HSE06 with spin-orbit coupling where it matters, averaged at 300 K, over all directions gives MgSn$_{2}$O$_{5}$ (Cmcm) a direction-averaged hole mass from HSE06 of 1.63 mₑ.

HSE06 with spin-orbit coupling where it matters, averaged at 300 K, over all directions gives chalcopyrite BeGeAs$_{2}$ (carriers: holes) a direction-averaged hole mass from HSE06 of 0.35 mₑ.

HSE06 with spin-orbit coupling where it matters, averaged at 300 K predicts that Hg$_{3}$SbBr$_{2}$Cl (Pm) (carriers: both) has a direction-averaged hole mass from HSE06 of 0.24 mₑ.

HSE06 with spin-orbit coupling where it matters, averaged at 300 K, over all directions predicts that Sn$_{3}$WO$_{6}$ (C2/c) (carriers: holes) has a direction-averaged hole mass from HSE06 of 1.87 mₑ.

HSE06 with spin-orbit coupling where it matters, averaged at 300 K, over all directions gives CdIn$_{4}$As$_{4}$Se (R3m) a direction-averaged hole mass from HSE06 of 0.30 mₑ.

HSE06 with spin-orbit coupling where it matters, averaged at 300 K, over all directions predicts that Rb$_{2}$P$_{3}$ (Fmmm) has a direction-averaged hole mass from HSE06 of 0.80 mₑ.

HSE06 with spin-orbit coupling where it matters, averaged at 300 K, over all directions predicts that Ag$_{2}$CdSiSe$_{2}$S$_{2}$ (C2) has a direction-averaged hole mass from HSE06 of 1.01 mₑ.

HSE06 with spin-orbit coupling where it matters, averaged at 300 K, over all directions predicts that Li$_{4}$VO$_{4}$F (P2$_{1}$) (carriers: both) has a direction-averaged hole mass from HSE06 of 9.16 mₑ.

HSE06 with spin-orbit coupling where it matters, averaged at 300 K, over all directions predicts that Zn$_{2}$GeS$_{4}$ (I$\bar{4}$) has a direction-averaged hole mass from HSE06 of 0.89 mₑ.

HSE06 with spin-orbit coupling where it matters, averaged at 300 K predicts that cobalt phosphoselenide (Pbca) has a direction-averaged hole mass from HSE06 of 0.45 mₑ.

HSE06 with spin-orbit coupling where it matters, averaged at 300 K, over all directions gives In$_{2}$SnSe$_{4}$ (C2/m) a direction-averaged hole mass from HSE06 of 0.28 mₑ.

HSE06 with spin-orbit coupling where it matters, averaged at 300 K, over all directions gives Mg$_{3}$MoN$_{4}$ (Pmn2$_{1}$) a direction-averaged hole mass from HSE06 of 2.04 mₑ.